Calculated properties

Compound & Symmetry & System & Method & Remark & Result \\
\hline
amorphous InGaZnO4 & - & O atom (neighbours Ga at 1.91 Å (which has 3 O), Zn at 1.97 Å (4 O), In at 2.20 Å (6 O), Zn at 2.24 Å (5 O); 2.88 Å from the defect) at an O vacancy holding one H (charge -1; as H on metal; the missing O was bonded to 1 In, 1 Ga and 1 Zn; nearest metals Zn at 1.7 Å, In at 1.9 Å, Ga at 2.3 Å, Ga at 2.6 Å and Ga at 3.1 Å) & HSE06 on r2SCAN geometries & such values missed their lab check; a learned potential made the glass; it may ionize in a larger cell; metals trap two of the electrons, and in HSE06 such forms are almost never as stable as charge +1 & ¹⁷O C_Q -1.59 MHz; EFG asymmetry parameter η 0.88 \\
NH-terminated TiN(111) (1 ML of NH on the sites of the next N layer) & - & Si atom (in C4H13N2Si; bonded to H and 2 N, and to N of the surface) of the adsorbed product of the step N-H* + SiH(NMe2)3 → N-SiH(NMe2)2* + HNMe2, coverage 1.08 per nm² & PBEsol ΔSCF on r2SCAN+rVV10 geometries & its lab check passed, but had no case like this; an idealized termination; the product may have lower forms; the hole is probably overscreened in this small cell & Si 2p3/2 core-level binding energy (CLBE, Fermi-level reference, aligned to one measured peak) 101.38 eV \\
bare (111) facet of bixbyite-structured Y$_{2}$O$_{3}$ & - & reaction Y(OCH3)3* + 3 H* (on O) → Y vacancy holding 3 H + Y(OCH3)3(g) at a top Y atom (originally bonded to 5 O), 1.94 nm² cell & RPBE//r2SCAN+rVV10 & not checked against measurements & energy change on desorption of the etch product 4.33 eV \\
clean Ge(001)-(2×1) apart from the reaction site & - & reaction SiCl3* → SiCl2* + Cl* (decomposition of an adsorbed fragment; the group's Cl moves to a surface Ge atom that is bonded to its site, and its Si atom bonds to a surface Ge atom that is bonded to its site) at neighbouring atoms of two dimers in one row (Ge-SiCl3 and Ge-Cl), 2.56 nm² cell & HSE06-D3(BJ)//r2SCAN+rVV10 & not checked against measurements & reaction energy to the product at the most stable site found -0.02 eV \\
amorphous indium zinc oxide with an atomic In:Zn ratio of 2:1 & - & 11 O atoms (those within 4 Å of the defect) at an O vacancy (charge +2; the missing O was bonded to 4 In; nearest metals In at 2.3 Å, In at 2.4 Å, In at 2.5 Å, In at 2.8 Å and Zn at 3.4 Å) & r2SCAN & not checked against measurements; a learned potential made the glass; without the cell's charged background, about 0.2 eV higher per unit of positive charge & mean initial-state O 1s core-level shift (CLS) in binding energy vs. the same atoms without the defect 0.29 eV \\
Al$_{3}$Os$_{2}$ & #139 & unsupported 2.12-nm-thick nanosheet with (001) faces, made, 15 atomic layers, both faces Al-terminated and cut 1.26 Å above the next Os layer, 300 K, current along [010] & RPBE on rescaled r2SCAN geometries & not checked against measurements & G$_{ball}$/W 14.3 G₀/nm; ballistic conductance normalised to cross-sectional area 0.514 ×10¹⁵ S/m²; (G$_{bal}$/A)/(G$_{bal}$/A)_bulk 0.957; conductivity ratio σ/σ$_{bulk}$ assuming equal, constant relaxation times 1.04 \\
OH-terminated amorphous Al$_{2}$O$_{3}$ (7.2 OH nm⁻²) & - & C atom (bonded to 2 H, C and P) of intact adsorbed BuPO3H2, coverage 0.45 per nm² & HSE06 ΔSCF on r2SCAN+rVV10 geometries & not checked against measurements; one small patch, and a learned potential made the glass; the surface is metastable, as it has a lower form & core-level C 1s binding-energy shift (relative to C bonded to 2 H, C and P in gaseous BuPO3H2) -0.14 eV \\
HfB2 & P6/mmm & Y migration by the vacancy mechanism, on Hf's site, paired with a vacancy of Hf & r2SCAN & - & QTAIM (Bader) net atomic charge of Y at the saddle point 1.57 e; Y magnetic moment at the saddle point 0 Bohr magnetons; transition-state relaxation volume 9.2 Å^3; d$_{min}$(Y-B) at the TS 2.53 Å; d$_{min}$(Y-Hf) at the TS 3.10 Å \\
adlayer of cod on Al/Cu-terminated η2-CuAl(001) (axes b < c < a) & - & 1.48 nm² cell, cod: 1,5-cyclooctadiene & RPBE//rev-vdW-DF2 & not checked against measurements; at best metastable in rev-vdW-DF2; a forced packing, past saturation & average chemisorption or physisorption energy per adsorbate at 4.7 per nm², negative if bound 3.42 eV \\
clean (0001) surface of ruthenium & - & band of the skeletal bend at C bonded to O and W (mixed with the skeletal bend at W bonded to five C and four Ru; the higher in wavenumber of 2 such; 5 modes per cell) at the reacting site after the step W(CO)6 → W(CO)5* + CO*, 1.0 nm² cell & r2SCAN+rVV10 & not checked against measurements; the product may have lower forms & integrated IR absorption intensity per cell, polarised along the surface normal 26 km/mol \\
amorphous In-Ga-Zn-O (In:Ga:Zn = 1:1:4) & - & O atom (bonded to 4 Zn; 2.76 Å from the defect) at an O vacancy holding two H (charge 0; as two H on metals; the missing O was bonded to 1 In, 1 Ga and 2 Zn; nearest metals Ga at 1.8 Å, Zn at 2.1 Å, In at 2.4 Å, Zn at 2.6 Å and Ga at 3.3 Å) & r2SCAN & such values missed their lab check; a learned potential made the glass & ¹⁷O C_Q 1.37 MHz; EFG asymmetry parameter η 0.15 \\
amorphous In-Ga-Zn-O (In:Ga:Zn = 5:1:6) & - & O atom (bonded to 5 In; to 3 In without the defect; 2.55 Å from the defect) at an O vacancy with one H 2.4 Å away (charge -1; as H on metal; the missing O was bonded to 1 In and 2 Zn; the metals nearest to the vacant site are Zn at 1.5 Å, Zn at 1.6 Å, In at 2.4 Å, Zn at 2.8 Å and Zn at 2.9 Å) & r2SCAN & such values missed their lab check; a learned potential made the glass; it may ionize in a larger cell; metals trap two of the electrons, and in HSE06 such forms are almost never as stable as charge +1 & ¹⁷O C_Q 1.51 MHz; EFG asymmetry parameter η 0.54 \\
vacant oxygen site near the boundary between (11$\bar{2}$0)-oriented ZnO and its amorphous Al$_{2}$O$_{3}$ overlayer & - & 4.2 Å into the amorphous Al2O3 from interface 2, at a site bonded to 3 Al & r2SCAN & one site in one model; not converged with the cell's size; a lower structure may be missing; the same calculation in HSE06 missed its lab check & Hubbard U of the defect level, U_eff, with q = +1 as the middle charge state -2.39 eV \\
amorphous indium gallium oxide with an atomic In:Ga ratio of 2:1 & - & In atom (bonded to 6 O; 3.99 Å from the defect) at interstitial H (charge -1; as H on metal; nearest metals In at 1.8 Å, In at 1.9 Å, In at 2.9 Å, In at 3.0 Å and Ga at 3.7 Å) & r2SCAN & such values missed their lab check, which had only other elements; a learned potential made the glass; usually not the lowest form at this charge & quadrupole coupling constant C_Q of ¹¹⁵In -232 MHz; EFG asymmetry parameter η 0.48 \\
rutile TiO$_{2}$ supercell (16 formula units) with 1 Ga and 1 P substituting for Ti atoms & - & lowest arrangement found, stress-free, space group P1, the ideal rutile cell's axes a ≤ b, single domain at 0 K and fixed strain & LDA & the same calculation in r2SCAN+rVV10 missed its lab check; the rutile cell can't hold a distortion that may lower it; the cell is polar, so this may be a frozen ferroelectric's response; undoped rutile TiO2 comes out much too soft & mean static relative permittivity 123; static dielectric constant along a 104; static permittivity in the b direction 109; c-axis static dielectric constant 156 \\
Si–N bond scission by aqueous HF/H$_{3}$PO$_{4}$ in the SiN_x model cluster Si(NH$_{2}$)(OH)$_{2}$-N(SiH$_{3}$)$_{2}$ & - & 3 further explicit waters, etchant at 1 mol/L, its parts already together, associative path & PBE0-D3(BJ)/SMD//B3LYP-D4 & this method missed its lab check; the change with temperature is unreliable; probably overstates the barrier, as another protonated group would leave first; ωB97M-V's Si-N barriers are far below those from measured etch rates & log10 of the per-bond transition state theory rate in s⁻¹ at 80 °C with 1 M preformed etchant complex 9.0; log10 of the per-bond transition state theory rate in s⁻¹ at 160 °C with 1 M preformed etchant complex 9.5 \\
Cr-doped Σ3 (112)[1$\bar{1}$0] symmetric tilt grain boundary in bcc Mo & - & one solute atom per 0.73 nm² & RPBE & only its sign in r2SCAN was checked against measurements & Rice-Wang ΔW$_{sep}$ per solute, most favorable free-surface site on either side of the fracture (< 0 embrittling) 0.02 eV \\
Ir(111)-(2×2)-O (θ = 1/4, fcc sites) & - & C atom (bonded to H, 2 C and Ir, and to Ir of the surface) of intact adsorbed (1,5-cyclooctadiene)(ethylcyclopentadienyl)iridium, coverage 0.98 per nm² & PBEsol ΔSCF on r2SCAN+rVV10 geometries & its lab check passed, but had no case like this & C 1s core-level binding energy (CLBE, Fermi-level reference, aligned to one measured peak) 284.95 eV \\
h-boron nitride & - & complex of the B vacancy and N on the B site (VB–NB), at the measured lattice, charge -2, spin 1/2, about C1 symmetry, nucleus: N with 3 B at 1.43 to 1.46 Å, 2.85 Å from the atom with the most spin & HSE06 & - & a$_{iso}$(¹⁴N) 0.73 MHz; dipolar hyperfine coupling T of ¹⁴N (A∥ = A$_{iso}$ + 2T) 1.69 MHz; ¹⁴N nuclear quadrupole coupling constant 0.22 MHz; EFG asymmetry parameter η 0.84; net unpaired spin inside the atomic Voronoi polyhedron 0.031 electrons; local s-channel spin population (PAW-sphere projection) 0.001 electrons \\
monoclinic HfO2 & P21/c & F on O's site next to In on Hf's site, on the O site with 3 Hf neighbours at a mean 2.08 Å, net spin 1 μB at charge +1 and 0 μB at charge 0 & HSE06 & the host itself traps this carrier about as well & (0/+1) charge transition level above the VBM 0.34 eV; donor ionization energy (0/+1) 5.38 eV \\
gaseous Co(MeCp)(CO)2 & - & name: dicarbonyl(methylcyclopentadienyl)cobalt & G0W0@ωB97X-D3(BJ)//ωB97X-D3(BJ) & not checked against measurements & IE of occupied level 7, numbered from the top with degenerate levels merged 13.0 eV; IE of occupied level 8, numbered from the top with degenerate levels merged 13.7 eV; IE of occupied level 9, numbered from the top with degenerate levels merged 14.2 eV; IE of occupied level 10, numbered from the top with degenerate levels merged 14.5 eV; IE of occupied level 11, numbered from the top with degenerate levels merged 14.6 eV; IE of occupied level 12, numbered from the top with degenerate levels merged 14.9 eV \\
zinc blende cadmium telluride & #216 & Mo-on-Cd substitution (MoCd) & HSE06 & - & zero-phonon line (ZPL) for hole capture at q = 0 0.91 eV; lattice relaxation energy for hole capture by the 0 charge state 0.27 eV; mean phonon energy of the q → q + 1 hole-capture transition with q = 0 15 meV; lower-bound estimate of the Huang–Rhys parameter S for hole trapping in charge state 0 18.2; classical activation barrier to radiationless hole capture at a centre of charge 0 0.39 eV; E$_{em}$ (radiative h⁺ capture, initial charge 0) 0.64 eV \\
α-cristobalite SiO$_{2}$(101) with 4.9 Q³ silanols/nm² & - & C atom (in C9H17HfN2O3; bonded to H and 2 C; C-C 1.34 to 1.48 Å) of the adsorbed product of the step O-Hf(C5H5)(NMe2)2* + O3 → O-Hf(NMe2)2(C5H5O3)* (earlier: HfCp(NMe2)3 binds at O-H and loses NMe2 as HNMe2), coverage 0.61 per nm² & PBEsol ΔSCF on r2SCAN+rVV10 geometries & not checked against measurements; the product may have lower forms & C 1s core-level shift with respect to C bound to H, 2 C and Hf in gas-phase CpHf(NMe2)3 0.07 eV \\
amorphous indium zinc oxide with an atomic In:Zn ratio of 5:1 & - & In atom (bonded to 5 O; 2.20 Å from the defect) at an O vacancy holding one H (charge +1; as H on metal; the missing O was bonded to 4 In; nearest metals In at 2.1 Å, In at 2.2 Å, In at 2.2 Å, In at 2.4 Å and In at 3.8 Å) & r2SCAN & not checked against measurements; a learned potential made the glass; includes a lasting rearrangement of the glass; without the cell's charged background, about 0.2 eV higher per unit of positive charge; with the core hole its sign may differ & In 1s binding energy shift in the initial-state approximation, relative to the In mean in the pristine film 0.27 eV; initial-state chemical shift of the In 1s XPS binding energy from the same atom's defect-free value -0.26 eV \\